trigonal SrRuAlO$_6$ (11-20) surface [P312, trigonal], d$_{slab}$ = 10.0 Å | DFT (PBEsol) | γ$_{surf}$: 0.7 J/m²
Co5Ga4Al [P4/mmm], (110) surface, 4.0 Å film | DFT (PBEsol) | γ$_{surf}$: 2.0 J/m²
Cu8GaAl2 [P-1], (100) surface, 10.6 Å film | HSE06 hybrid DFT (remark: doubtful: it includes the strain energy of another functional's geometry) | γ$_{surf}$: 1.6 J/m²
orthorhombic TaVWSi$_6$ (010) surface [Fmm2, orthorhombic], d$_{slab}$ = 15.8 Å | DFT (PBEsol) | γ$_{surf}$: 2.4 J/m²
RbSbO2 [C2/c], (001) surface, 7.0 Å film | MACE-MPA-0 (machine-learned potential) | γ$_{surf}$: 0.3 J/m²
cubic TaW (311) surface [Fd-3m, cubic], d$_{slab}$ = 7.7 Å | EAM (force field) | γ$_{surf}$: 2.8 J/m²
tetragonal Y$_4$RuCu$_3$ (110) surface [P4/mmm, tetragonal], d$_{slab}$ = 12.0 Å | DFT (PBEsol) | γ$_{surf}$: 1.3 J/m²
orthorhombic Ba$_6$Mg$_2$In (010) surface [Fmmm, orthorhombic], d$_{slab}$ = 14.9 Å | HSE06 hybrid DFT (remark: doubtful: it includes the strain energy of another functional's geometry) | γ$_{surf}$: 0.2 J/m²
TlSe-type InGaTe$_2$ (100) surface, d$_{slab}$ = 8.3 Å | r2SCAN+rVV10 | γ$_{surf}$: 0.3 J/m²
ScIn2GaN4 [C2/m], (010) surface, 8.0 Å film | r2SCAN meta-GGA | γ$_{surf}$: 2.1 J/m²
rhombohedral CsHSe (11-20) surface [R3m, rhombohedral], d$_{slab}$ = 11.2 Å | sX-LDA (remark: doubtful: it includes the strain energy of another functional's geometry) | γ$_{surf}$: 0.2 J/m²
hexagonal Mg$_3$Y$_3$CuGe$_2$ (10-10) surface [P-62m, hexagonal], d$_{slab}$ = 6.2 Å | r2SCAN meta-GGA | γ$_{surf}$: 1.3 J/m²